tetragonal Sm₂Fe₂O₃Se₂ (space group #139) by r2SCAN meta-GGA => number of 5d electrons per samarium atom in filled states 1.3, normalized first moment of the occupied Sm 5d projected density of states about the VBM -4.32 eV, number of 3d electrons per iron atom in filled states 6.4, normalized first moment of the occupied Fe 3d projected density of states about the VBM -3.14 eV, number of 2p electrons per oxygen atom in filled states 4.9, normalized first moment of the occupied O 2p projected density of states about the VBM -4.40 eV
Na2CrNpO6 (space group P21/c) by r²SCAN+U => number of 3d electrons per chromium atom in filled states 4.0, normalized first moment of the occupied Cr 3d projected density of states about the VBM -2.54 eV, number of 6d electrons per neptunium atom in filled states 1.8, normalized first moment of the occupied Np 6d projected density of states about the VBM -4.33 eV, number of 5f electrons per neptunium atom in filled states 3.5, normalized first moment of the occupied Np 5f projected density of states about the VBM -3.03 eV
monoclinic LaRhGeSi (space group #11) by r2SCAN meta-GGA => number of 4s electrons per germanium atom in filled states 1.3, occupied Ge 4s band center relative to the Fermi level -8.79 eV, number of 4p electrons per germanium atom in filled states 2.7, occupied Ge 4p band center relative to the Fermi level -2.89 eV, number of 3p electrons per silicon atom in filled states 2.6, occupied Si 3p band center relative to the Fermi level -4.19 eV
tetragonal Ti₄Nb₃Bi intermetallic (space group #123) by r2SCAN meta-GGA => number of 6p electrons per bismuth atom in filled states 3.6, occupied Bi 6p band center relative to the Fermi level -4.09 eV
Y4Se3S2 (space group C2/m) by r²SCAN+rVV10 => number of 4d electrons per yttrium atom in filled states 2.0, number of 4p electrons per selenium atom in filled states 4.6, occupied Se 4p band center relative to the Fermi level -4.79 eV, number of 3p electrons per sulfur atom in filled states 4.7, occupied S 3p band center relative to the Fermi level -4.36 eV
orthorhombic LaTaPt₂Sn₂ intermetallic (space group #31) by r2SCAN meta-GGA => number of 5d electrons per lanthanum atom in filled states 2.3, normalized first moment of the occupied La 5d projected density of states about the VBM -2.33 eV, number of 4f electrons per lanthanum atom in filled states 0.2, normalized first moment of the occupied La 4f projected density of states about the VBM -2.21 eV, number of 5d electrons per tantalum atom in filled states 3.8, normalized first moment of the occupied Ta 5d projected density of states about the VBM -2.74 eV
monoclinic FrRb₅Zn₂O₅ (francium rubidium zinc oxide) (space group #8) by r2SCAN meta-GGA => number of 4p electrons per rubidium atom in filled states 6.0, normalized first moment of the occupied Rb 4p projected density of states about the VBM -10.66 eV, number of 3d electrons per zinc atom in filled states 9.9, normalized first moment of the occupied Zn 3d projected density of states about the VBM -5.09 eV, number of 2p electrons per oxygen atom in filled states 5.4, normalized first moment of the occupied O 2p projected density of states about the VBM -1.18 eV
orthorhombic Cs₂V₂O₆·H₂O (space group #57) by r2SCAN meta-GGA => number of 1s electrons per hydrogen atom in filled states 0.3, normalized first moment of the occupied H 1s projected density of states about the VBM -5.88 eV
triclinic C₁₃H₁₃F₃N₂O₂ (space group #2) by r²SCAN+rVV10 => number of 2p electrons per carbon atom in filled states 2.6, normalized first moment of the occupied C 2p projected density of states about the VBM -5.38 eV, number of 1s electrons per hydrogen atom in filled states 0.7, normalized first moment of the occupied H 1s projected density of states about the VBM -5.79 eV, number of 2p electrons per oxygen atom in filled states 4.5, normalized first moment of the occupied O 2p projected density of states about the VBM -4.09 eV
monoclinic C₁₁H₈AuCl₂N (space group #9) by r²SCAN+rVV10 => number of 2p electrons per nitrogen atom in filled states 3.5, normalized first moment of the occupied N 2p projected density of states about the VBM -5.64 eV, number of 1s electrons per hydrogen atom in filled states 0.7, normalized first moment of the occupied H 1s projected density of states about the VBM -5.72 eV, number of 5d electrons per gold atom in filled states 9.0, normalized first moment of the occupied Au 5d projected density of states about the VBM -3.87 eV
cubic Rb₂TlInF₆ (rubidium thallium indium fluoride) (space group #225) by r2SCAN meta-GGA => number of 4p electrons per rubidium atom in filled states 6.0, normalized first moment of the occupied Rb 4p projected density of states about the VBM -9.79 eV, number of 6s electrons per thallium atom in filled states 1.8, normalized first moment of the occupied Tl 6s projected density of states about the VBM -2.05 eV, number of 6p electrons per thallium atom in filled states 0.4, normalized first moment of the occupied Tl 6p projected density of states about the VBM -3.79 eV
monoclinic Mn₃O₂F₆ (space group #7) by r²SCAN+U => number of 3d electrons per manganese atom in filled states 4.7, occupied Mn 3d band center relative to the Fermi level -4.69 eV, number of 2p electrons per oxygen atom in filled states 5.0, occupied O 2p band center relative to the Fermi level -3.70 eV, number of 2p electrons per fluorine atom in filled states 5.6, occupied F 2p band center relative to the Fermi level -4.84 eV
hexagonal La(BF₄)₃ (space group #176) by r2SCAN meta-GGA => number of 2p electrons per fluorine atom in filled states 5.5, normalized first moment of the occupied F 2p projected density of states about the VBM -2.12 eV
monoclinic BaLa₈Ir₄ intermetallic (space group #12) by r2SCAN meta-GGA => number of 5p electrons per barium atom in filled states 5.9, occupied Ba 5p band center relative to the Fermi level -14.67 eV, number of 5d electrons per lanthanum atom in filled states 2.1, occupied La 5d band center relative to the Fermi level -2.15 eV, number of 4f electrons per lanthanum atom in filled states 0.2, occupied La 4f band center relative to the Fermi level -2.41 eV
cubic ordered In₀.₂₅Ga₀.₇₅ (space group #225) by r2SCAN meta-GGA => number of 5s electrons per indium atom in filled states 1.1, occupied In 5s band center relative to the Fermi level -4.80 eV, number of 5p electrons per indium atom in filled states 1.7, occupied In 5p band center relative to the Fermi level -4.41 eV, number of 4s electrons per gallium atom in filled states 1.3, occupied Ga 4s band center relative to the Fermi level -4.99 eV
tetragonal Ti₂Ni₂GaSb (titanium nickel gallium antimonide) (space group #122) by r2SCAN meta-GGA => number of 4p electrons per gallium atom in filled states 2.7, normalized first moment of the occupied Ga 4p projected density of states about the VBM -2.06 eV, number of 5s electrons per antimony atom in filled states 1.5, normalized first moment of the occupied Sb 5s projected density of states about the VBM -10.23 eV, number of 5p electrons per antimony atom in filled states 3.8, normalized first moment of the occupied Sb 5p projected density of states about the VBM -3.63 eV
rhombohedral CaPb(BO₃)₂ (space group #148) by r2SCAN meta-GGA => number of 2p electrons per oxygen atom in filled states 5.0, normalized first moment of the occupied O 2p projected density of states about the VBM -2.55 eV
rhombohedral Rb₂NpW₃O₁₂ (rubidium neptunium tungsten oxide) (space group #166) by r²SCAN+U => number of 5d electrons per tungsten atom in filled states 2.9, normalized first moment of the occupied W 5d projected density of states about the VBM -5.58 eV, number of 2p electrons per oxygen atom in filled states 4.8, normalized first moment of the occupied O 2p projected density of states about the VBM -3.69 eV
monoclinic Ti₂Nb₄Ga₃C₃ (titanium niobium gallium carbide) (space group #15) by r2SCAN meta-GGA => number of 4p electrons per gallium atom in filled states 2.2, occupied Ga 4p band center relative to the Fermi level -2.90 eV, number of 2p electrons per carbon atom in filled states 3.2, occupied C 2p band center relative to the Fermi level -4.41 eV
monoclinic NaH₃ (sodium hydride) (space group #12) by r²SCAN+rVV10 => number of 1s electrons per hydrogen atom in filled states 1.2, normalized first moment of the occupied H 1s projected density of states about the VBM -4.42 eV
tetragonal K₃PaSe₈ (potassium protactinium selenide) (space group #121) by r²SCAN+rVV10 => number of 3p electrons per potassium atom in filled states 6.0, normalized first moment of the occupied K 3p projected density of states about the VBM -13.83 eV, number of 6d electrons per protactinium atom in filled states 2.8, number of 5f electrons per protactinium atom in filled states 1.7, normalized first moment of the occupied Pa 5f projected density of states about the VBM -1.52 eV, number of 4p electrons per selenium atom in filled states 4.4
tetragonal Y₅IrSe₄ (yttrium iridium selenide) (space group #139) by r2SCAN meta-GGA => number of 4d electrons per yttrium atom in filled states 2.1, number of 5d electrons per iridium atom in filled states 8.2, occupied Ir 5d band center relative to the Fermi level -2.63 eV, number of 4p electrons per selenium atom in filled states 4.6, occupied Se 4p band center relative to the Fermi level -4.83 eV
TbCo2In (space group Pmma) by r2SCAN meta-GGA => number of 5p electrons per indium atom in filled states 2.4, occupied In 5p band center relative to the Fermi level -2.71 eV
tetragonal V₂Co₂Rh intermetallic (space group #127) by r2SCAN meta-GGA => number of 3d electrons per vanadium atom in filled states 3.9, occupied V 3d band center relative to the Fermi level -2.26 eV, number of 3d electrons per cobalt atom in filled states 7.8, occupied Co 3d band center relative to the Fermi level -2.29 eV, number of 4d electrons per rhodium atom in filled states 8.3, occupied Rh 4d band center relative to the Fermi level -2.69 eV
monoclinic Ba₄BiSbAt₂ (space group #10) by r²SCAN+rVV10 => number of 5p electrons per barium atom in filled states 6.0, normalized first moment of the occupied Ba 5p projected density of states about the VBM -13.41 eV, number of 6s electrons per bismuth atom in filled states 1.8, normalized first moment of the occupied Bi 6s projected density of states about the VBM -8.96 eV, number of 6p electrons per bismuth atom in filled states 5.0, normalized first moment of the occupied Bi 6p projected density of states about the VBM -0.43 eV
tetragonal La₂Ni₃GaSn₄ intermetallic (space group #115) by r2SCAN meta-GGA => number of 5d electrons per lanthanum atom in filled states 2.2, occupied La 5d band center relative to the Fermi level -2.42 eV, number of 4f electrons per lanthanum atom in filled states 0.2, occupied La 4f band center relative to the Fermi level -1.55 eV, number of 3d electrons per nickel atom in filled states 8.9, occupied Ni 3d band center relative to the Fermi level -1.73 eV
6H-zinc(II) sulfide by r2SCAN meta-GGA => number of 3d electrons per zinc atom in filled states 10, normalized first moment of the occupied Zn 3d projected density of states about the VBM -6.13 eV, number of 3p electrons per sulfur atom in filled states 5.2, normalized first moment of the occupied S 3p projected density of states about the VBM -2.63 eV
monoclinic YTe₂ (yttrium telluride) (space group #12) by r²SCAN+rVV10 => number of 4d electrons per yttrium atom in filled states 2.0, number of 5s electrons per tellurium atom in filled states 1.8, occupied Te 5s band center relative to the Fermi level -11.14 eV, number of 5p electrons per tellurium atom in filled states 4.4, occupied Te 5p band center relative to the Fermi level -2.74 eV
triclinic C₁₄H₁₈N₄O₂ (space group #2) by r²SCAN+rVV10 => number of 2p electrons per nitrogen atom in filled states 3.0, normalized first moment of the occupied N 2p projected density of states about the VBM -5.19 eV
trigonal Cs₃AgCa₂Cl₉ (cesium silver calcium chloride) (space group #164) by r²SCAN+rVV10 => number of 5p electrons per cesium atom in filled states 6.0, occupied Cs 5p band center relative to the Fermi level -6.62 eV, number of 4d electrons per silver atom in filled states 9.5, occupied Ag 4d band center relative to the Fermi level -3.10 eV, number of 3p electrons per chlorine atom in filled states 5.7, occupied Cl 3p band center relative to the Fermi level -1.85 eV
monoclinic PuNb₂O₈ (plutonium niobium oxide) (space group #12) by r²SCAN+U => number of 2p electrons per oxygen atom in filled states 4.6, normalized first moment of the occupied O 2p projected density of states about the VBM -2.47 eV
tetragonal MgZr₃Co₂ intermetallic (space group #123) by r2SCAN meta-GGA => number of 4d electrons per zirconium atom in filled states 3.3, occupied Zr 4d band center relative to the Fermi level -1.97 eV, number of 3d electrons per cobalt atom in filled states 7.7, occupied Co 3d band center relative to the Fermi level -2.49 eV